DFT results

4H-silicon carbide, F_C–C_Si pair, 4H, q = 0, Cs symmetry by PBEsol at r²SCAN's lattice -> mean separation of the defect's carbon atom from 3 neighbouring carbon atoms 1.556 Å, fluorine–silicon bond distance in the defect center 1.644 Å